{"formula": "Ni2ScTaO6", "sg": "R3", "case": "at 300 K", "xc": "r²SCAN+U", "percentage ratio of third-order to harmonic forces under classical thermal sampling": 16, "percentage contribution of four-phonon processes to the scattering of heat-carrying phonons": 3, "percentage of κ_lat carried by phonon coherences": 3}